First-principles data

## crystalline Nb–a-HfSiO4 interface, interfacial oxygen 2 nm⁻²
r2SCAN results
remark: a learned potential made the glass; this method failed its lab check
effective gate work function φ_m,eff: 4.029 eV